First-principles data

Calculations on a film of Fm-3m NbN(100) on Pnma CaSc2O4(001) with r2SCAN+rVV10 with HSE06 band edges (remark: this method failed a lab check: a barrier's change between two metals on one substrate) yield an electron barrier height of 1.00 eV and a hole barrier height of 4.19 eV.